Calculations on MgZnSnSiO6 (space group R3) (1 + 1 superlattice) with DFT-PBE (remark: doubtful) yield a directionally averaged hole effective mass (harmonic mean) of 2.194 m_0.

With SCAN, we obtain for Cs2TlInCl6 (space group Fm-3m) (1 + 1 superlattice) a directionally averaged hole effective mass (harmonic mean) of 0.666 m_0.

With DFT (LDA), we obtain for Zn2AlInP2S2 (space group R3m) (1 + 1 superlattice) a directionally averaged hole effective mass (harmonic mean) of 0.277 m_0.

Calculations on RbNaLi2Se4 (space group P-6m2) (1 + 1 superlattice) with DFT-PBE yield a directionally averaged hole effective mass (harmonic mean) of 0.846 m_0.

With PW91, we obtain for LaYSc2O6 (space group P-6m2) (2 + 2 superlattice) a directionally averaged hole effective mass (harmonic mean) of 2.034 m_0.

With DFT-r2SCAN, we obtain for omeiite (OsAs2) (space group Pnnm) a directionally averaged hole effective mass (harmonic mean) of 1.075 m_0.

Calculations on ScInN2 (space group P3m1) (3 + 3 superlattice) with revPBE yield a directionally averaged hole effective mass (harmonic mean) of 0.588 m_0.

Calculations on AlGaP2 (space group P-4m2) (1 + 1 superlattice) with PBE+D3 yield a directionally averaged hole effective mass (harmonic mean) of 0.282 m_0.

Calculations on Mo2W2S4Se3Te (space group Pm) (1 + 1 superlattice) with GFN1-xTB (tight binding) (remark: doubtful: it relaxed to a cell whose proportions differ from the given one's by over 8%) yield a directionally averaged hole effective mass (harmonic mean) of 1.299 m_0, a shear modulus (VRH average) of 38.60 GPa, a modulus of elasticity (Hill average) of 95.37 GPa, a highest Gamma-point phonon wavenumber of the calculated cell of 426.4 cm^-1 and a ν_VRH of 0.235.

Calculations on CsSnClBr2 (space group P4/mmm) with DFT-r2SCAN yield a directionally averaged hole effective mass (harmonic mean) of 0.071 m_0.

With DFT-PBE, we obtain for MgPb2ZnTe4 (space group Cm) a directionally averaged hole effective mass (harmonic mean) of 0.678 m_0.

Calculations on Pb2Sn2S2TeSe (space group Pm) (1 + 1 superlattice) with DFT-r2SCAN yield a directionally averaged hole effective mass (harmonic mean) of 0.129 m_0.

With DFT-PBE, we obtain for SrO2 (space group I4/mmm) (remark: doubtful) a directionally averaged hole effective mass (harmonic mean) of 2.547 m_0.

Calculations on Ga2ScAlAs4 (space group Pm) (1 + 1 superlattice) with DFT (LDA) (remark: doubtful) yield a directionally averaged hole effective mass (harmonic mean) of 0.106 m_0.

Calculations on HgPbMg2Se4 (space group P3m1) (2 + 2 superlattice) with DFT-r2SCAN yield a directionally averaged hole effective mass (harmonic mean) of 0.359 m_0.

With DFT-PBE, we obtain for HgAlGaS4 (space group I-4) (1 + 1 superlattice) a directionally averaged hole effective mass (harmonic mean) of 0.433 m_0.